DFT results

Formula & Space group & System & Method & Remark & Result \\
\hline
amorphous InGaZnO4 & - & O atom (bonded to 2 Ga and 2 Zn; 2.75 Å from the defect) at interstitial H (charge -1; as H on metal; nearest metals Zn at 1.7 Å, Zn at 1.8 Å, Ga at 3.0 Å, Ga at 3.0 Å and Zn at 3.2 Å) & LAK on r²SCAN geometries & such values missed their lab check; a learned potential made the glass; usually not the lowest form at this charge & quadrupole coupling C_Q of ¹⁷O 1.74 MHz \\
β-Si3N4 & - & H_i defect, defect charge +1, C3 point symmetry & HSE06 at r²SCAN's lattice & - & bond length H-N (at the defect) 1.073 Å; distance H···N (to the nearest acceptor that the defect's H faces) 1.627 Å \\
bare Ru(0001) & - & reaction Ru(C6H6)(chd) → C12H13Ru* + H* (by C-H scission; Ru(C6H6)(chd) = (benzene)(1,3-cyclohexadiene)ruthenium) at a full inhibitor layer of acetylacetone (enol) (bound by Hacac → C5H7O2* + ½ H2; 2.5 per nm²), less one molecule per cell,, 1.57 nm² cell & rev-vdW-DF2//r²SCAN+rVV10 & not checked against measurements; a spectator ligand has slipped on or left its metal & transition-state energy (relative to the separated reactants) 0.30 eV; activation barrier (from the adsorbed state) 1.07 eV; shift of the transition-state energy by the inhibitor (inhibited less uninhibited surface, each at its best site) 2.93 eV \\
amorphous Al2O3 with 7.2 OH per nm² & - & reaction O-H* + Ru(tmm)(CO)3 → O-Ru(CO)3(tmm·H)* (Ru(tmm)(CO)3 = tricarbonyl(trimethylenemethane)ruthenium) at a full inhibitor layer of aniline (bound by aniline + OH* → C6H6N* + H2O; 4.5 per nm²), 1.11 nm² cell, gas at 10 Pa & transition-state theory on optB88-vdW//r²SCAN+rVV10 & not checked against measurements; from a constrained structure, not a true saddle; one patch of a glass that a learned potential made; the final products' energy is unknown; the slab has a lower form; with estimated vibrations & log10 of the net rate per site in s⁻¹, ignoring competing reactions (150 °C) -97.2; log10 of the net rate per site in s⁻¹, ignoring competing reactions (250 °C) -78.9; log10 of the net rate per site in s⁻¹, ignoring competing reactions (350 °C) -66.5 \\
amorphous SiO2 surface with an OH density of 4.1 nm⁻² & - & reaction [C4H9O3P]H* + HfI4 → [C4H9O3P]HfI3* + HI at a full inhibitor layer of butylphosphonic acid (bound by BuPO3H2 + OH* → PC4H10O3* + H2O; 3.4 per nm²), simulation cell cross-section 1.45 nm² & rev-vdW-DF2//r²SCAN+rVV10 & not checked against measurements; a chelated product may be lower; one patch of a glass that a learned potential made; the slab has a lower form & reaction energy (from the separated reactants to the adsorbed products) -1.28 eV; reaction energy (from the separated reactants to the separated products) -0.81 eV \\
orthorhombic ScPtSi & Pnma & r2SCAN-relaxed structure, b < a < c & r²SCAN + Boltzmann transport with a constant mean free path & not checked against measurements & transverse orbital magnetoresistance Δρ/ρ (averaged over three axes, with field times mean free path at 100 T nm) 1.8 %; transverse orbital magnetoresistance Δρ/ρ (averaged over three axes, with field times mean free path at 1000 T nm) 39 %; longitudinal orbital magnetoresistance Δρ/ρ (averaged over three axes, with field times mean free path at 100 T nm) 1.1 %; longitudinal orbital magnetoresistance Δρ/ρ (averaged over three axes, with field times mean free path at 1000 T nm) 20 % \\
Ir(cyclo[C(CH2)CHCHCHCH])(chd) adsorbed on Ir(111) & - & chd: 1,3-cyclohexadiene & rev-vdW-DF2 & - & shortest bond from adsorbate Ir to surface Ir 2.55 Å; shortest bond from adsorbate C to surface Ir 2.10 Å; longest C-C bond length within the adsorbate 1.54 Å; longest Ir-C bond length within the adsorbate 2.26 Å \\
In-N cleavage by HF2⁻(aq) in a model of InN in alkali (cluster: [In(OH)3-NH2]⁻) & - & microsolvated by 3 extra waters, 1 mol/L etchant, metal binds the entering ligand first & r²SCAN-D4/SMD//B3LYP-D4 & this method missed its lab check; continuum solvation is poor at so high a charge; includes the metal's uptake of water; the metal may hold too few waters & Gibbs energy of the reactant complex relative to the separated reactants (25 °C) -60.2 kJ/mol; Gibbs energy of the first transition state relative to the separated reactants (In-F forms, 25 °C) -40.3 kJ/mol; Gibbs energy of the first intermediate relative to the separated reactants (with the bond whole and a new group other than water on the metal, 25 °C) -74.6 kJ/mol; Gibbs energy of the second transition state relative to the separated reactants (In-F forms, 25 °C) -67.4 kJ/mol; Gibbs energy of the second intermediate relative to the separated reactants (with the bond whole and a new group other than water on the metal, 25 °C) -86.1 kJ/mol; Gibbs energy of the third transition state relative to the separated reactants (In-N breaks, 25 °C) -56.2 kJ/mol \\
non-crystalline In–Ga–Zn oxide with [In]:[Ga]:[Zn] = 1:1:4 & - & O atom (bonded to 1 In and 3 Zn; 3.97 Å from the defect) at an O vacancy holding one H (charge -1; as H on metal; the missing O was bonded to 2 Ga and 1 Zn; nearest metals Ga at 1.8 Å, Zn at 1.9 Å, Ga at 2.7 Å, Ga at 3.1 Å and Ga at 3.4 Å) & LAK on r²SCAN geometries & such values missed their lab check; a learned potential made the glass; it may ionize in a larger cell; metals trap two of the electrons, and in HSE06 such forms are almost never as stable as charge +1 & quadrupole coupling C_Q of ¹⁷O 2.68 MHz \\
gas-phase dissociative ionization e⁻ + MoO2(OMe)2 → MoO(OMe)2 + O⁺ + 2 e⁻ & - & - & r²SCAN-D4//ωB97X-D3(BJ) & not checked against measurements; a ground state's spin is unsure & thermochemical threshold energy at 0 K 20.74 eV \\
clean monoclinic HfO2(-111) substrate after NH3 adsorption & - & undissociated, 0.76 molecules/nm² & r²SCAN+rVV10 & - & deformation energy of the surface 0.20 eV; deformation energy of the adsorbate 0.01 eV; interaction energy of the deformed adsorbate and surface -1.64 eV; nonlocal dispersion term of the adsorption energy -0.16 eV; zero-point energy change on adsorption 0.13 eV; highest harmonic wavenumber of the adsorbate 3578 cm-1 \\
Si-terminated fluorite NiSi2(111) with a flat, clean surface & - & termination whose next layer down is (Si) at a depth of 1.55 Å, minimal surface unit cell & LAK + Boltzmann transport & the same calculation in r2SCAN missed its lab check on pure metals & diffuseness 1 - p of electron scattering (share of drift momentum lost, 0 if specular) 0.521; added resistivity times thickness per surface of a thick film 16.31 μΩ cm nm; diffuseness 1 - p of electron scattering (share of drift momentum lost, 0 if specular) (before relaxation) 0.521; added resistivity times thickness per surface of a thick film (if it were fully diffuse) 31.33 μΩ cm nm \\
pair of neutral Cl and Re atoms in vacuum & - & different orbitals for different spins, lowest state found & scalar-relativistic MP2 & unlike r2SCAN's & net number of unpaired spins (1.4 Å apart) 0.00 \\
atomic H adsorbed on GaAs(110), with one OH on each top Ga and one H on each top As & - & coverage 0.74 per nm² & rev-vdW-DF2//r²SCAN+rVV10 & not checked against measurements; the surface is metastable, as it has a lower form; at best metastable, as a reacted form is lower in r2SCAN+rVV10; a bond of the surface opens & adsorption energy (negative if bound) -0.90 eV; adsorption energy (against half a free H2 molecule) 1.53 eV \\
cubic RuAl & Pm-3m & F_Al defect & RPBE & not checked against measurements & formation energy relative to that of F's most stable site (extreme Ru-rich limit, where a native defect costs no energy) 1.45 eV; formation energy relative to that of F's most stable site (extreme Al-rich limit, where a native defect costs no energy) 3.53 eV; formation energy relative to that of F's most stable site (chemical potentials midway between their two extremes) 2.49 eV \\
amorphous In2O3 & - & In atom (bonded to 5 O; 3.35 Å from the defect) at an O vacancy (charge 0; the missing O was bonded to 3 In; nearest metals In at 1.7 Å, In at 2.1 Å, In at 2.3 Å, In at 3.3 Å and In at 4.0 Å) & HSE06 on r²SCAN geometries & such values missed their lab check, which had only other elements; a learned potential made the glass; the structure isn't a minimum in HSE06; it may ionize in a larger cell & quadrupole coupling C_Q of ¹¹⁵In 199 MHz \\
CCCH2O adsorbed on the Cu(111) surface & - & - & r²SCAN+rVV10//rev-vdW-DF2 & the same calculation in rev-vdW-DF2 missed its lab check & formation energy (against CH4(g), H2O(g) and H2(g)) 5.60 eV \\
titanium-doped HfO2 in the polar Pca2_1 phase, Ti on 12.5% of cation sites & - & mechanically free, single Hf28Ti4O64 SQS, monodomain, long axis as 1, polarization as 3, sign of P taken from the fluorite reference & GGA-PBEsol & not checked against measurements & piezoelectric constant e31 -2.84 C/m²; piezoelectric constant e32 -1.99 C/m²; piezoelectric constant e15 -0.51 C/m²; piezoelectric constant e24 0.75 C/m² \\
gas-phase reaction [CaCl2]2 → 2 CaCl2 & - & - & a collision-limit estimate on ωB97M-V//PBE0-D3(BJ) & not checked against measurements & log10 of an upper bound on the high-pressure rate constant in s⁻¹ (200 °C) -6.3; log10 of an upper bound on the high-pressure rate constant in s⁻¹ (300 °C) -2.2; log10 of an upper bound on the high-pressure rate constant in s⁻¹ (400 °C) 0.7 \\
tetragonal HfSiO4 & I4_1/amd & Si_Hf defect, charge +1, spin 1/2, about C1 symmetry, nucleus: Hf with 8 O at 2.06 to 2.52 Å, 2.15 Å from the atom with the most spin & PBEsol on HSE06 geometries & a lower, rearranged state exists & net spin on the atom (in its Voronoi cell) -0.007 electrons \\
bare W(100) & - & one impact of a neutral 25 eV He atom, incident along the normal, on a line that passes 1.87 Å from W at the top and 1.94 Å from W at the top, slab at 0 K, depths below the host's highest atom, negative above it & r²SCAN molecular dynamics & one trajectory, not a mean & gain in potential energy (at 11.9 fs) 23.28 eV; gain in potential energy (at 13.7 fs) 8.67 eV; gain in potential energy (at 18.3 fs) 3.52 eV; gain in potential energy (at 20.4 fs) 0.93 eV; gain in potential energy (at 22.4 fs) 0.50 eV; gain in potential energy (at 26.3 fs) 0.40 eV \\
unsupported w-AlN(0001) film (P6_3mc, 7 cation layers) & - & clean surface & r²SCAN on r²SCAN+rVV10 geometries & not checked against measurements; unsure, as the film's gap is nearly or fully closed in r2SCAN+rVV10; it may have no barrier to the lower form; only metastable & vacuum level at the polarization's positive face minus that at its negative face -2.36 eV \\
stack of α-In2Se3-type In2S3 (fourfold side down), α-In2Se3-type In2S3 (fourfold side down) and α-In2Se3-type In2S3 (fourfold side up) (bottom to top) in AbBcA BaAcB AcBbA stacking & - & site letters run upward through the stack, cations lowercase and anions uppercase & DFT-LDA & not checked against measurements; rough, as the gap is nearly or fully closed; a negative gap means that bands overlap & theoretical band gap -0.20 eV \\
a-In-Zn-O (cation ratio In:Zn = 1:1) & - & O atom (bonded to 3 In and 1 Zn; 3.85 Å from the defect) at interstitial H (charge +1; as a hydroxyl; nearest metals In at 2.6 Å, Zn at 2.6 Å, In at 2.7 Å, In at 2.9 Å and In at 3.0 Å) & r²SCAN & such values missed their lab check; a learned potential made the glass; includes a lasting rearrangement of the glass & quadrupole coupling C_Q of ¹⁷O -2.02 MHz; field-gradient asymmetry η 0.45 \\